First-principles data

Formula	Space group	System	Functional	Surface energy [J/m²]
SiS(0 1 0) surface	Cmc21, #36	-	r²SCAN+D4	0.11
Th2Pd(3 2 1) surface	I4/mcm, #140	-	r2SCAN	1.33
Hf2Zn3	Cmcm	(001) surface	r2SCAN	1.84
RbAgPS3	C2/m	(110) surface	r2SCAN	0.14